Computed values

## HF/Ge(100) at a coverage of 6.3 HF per nm² (starting from the clean p(2×2) buckled-dimer surface), recoil ejection of GeF2 from the surface, COM kick to GeF2 along the outward normal, E_recoil = 3.928 eV, 2 Ge-Ge bonds to slab, group's Ge at depth 3.38 Å from topmost atom, A_cell = 1.28 nm², T = 0 K, one run
r2SCAN molecular dynamics results
force on the GeF2 group directed back towards the surface at 391.3 fs: 0.07 eV/Å
force on the GeF2 group directed back towards the surface at 470.8 fs: 0.11 eV/Å
force on the GeF2 group directed back towards the surface at 557.8 fs: 0.04 eV/Å